Simulation summary

a learned potential (on structures that it relaxed and DFT didn't) predicts that VCoBa3LiO8 [P3m1] (ion: Li, by: vacancy, directions: 1) has a migration barrier for Li by vacancies along the easiest path, by a learned potential of 2.91 eV. a learned potential (on structures that it relaxed and DFT didn't) gives Mn2LiAsO6 [R3] (ion: Li, by: vacancy, directions: 1) a migration barrier for Li by vacancies along the easiest path, by a learned potential of 1.44 eV.